Computed values

Compound, Case, Functional, Remark, Reaction energy (from the separated reactants to the adsorbed products) [eV], Reaction energy (from the separated reactants to the separated products) [eV]
non-crystalline HfO2 with 6.7 surface OH groups per square nanometer, "reaction O-H* + Hf(NMe2)4 → O-Hf(NMe2)3* + HNMe2 (Hf(NMe2)4 = tetrakis(dimethylamido)hafnium) at a full inhibitor layer of benzotriazole (bound by benzotriazole + OH* → C6H4N3* + H2O; 4.2 per nm²), less one molecule per cell,, in-plane cell area 1.19 nm²", HSE06-D3(BJ)//r²SCAN+rVV10, "not checked against measurements; a surface atom is drawn up, over an unknown barrier; one patch of a glass that a learned potential made", 0.77, -0.02